Calculated properties

formula & space group & functional & min. optical phonon freq. at Γ (imag. as negative) [1/cm] \\
\hline
Pb$_{2}$TiSnO$_{6}$ & P4mm & MACE-MPA-0+D3(BJ) (machine-learned potential) & -94.65 \\